α-cristobalite SiO2(101) surface with 4.9 single silanol groups per nm², band of the O-H stretch of weakly hydrogen-bonded OH bonded to Si (one mode per cell) at the reacting site before the step O-MoCl4* + H2S → O-MoCl3(SH)* + HCl (earlier: MoCl5 binds at O-H and loses Cl as HCl), 1.6 nm² cell by GGA-PBEsol → avg. bond length (stretching bonds) 0.985 Å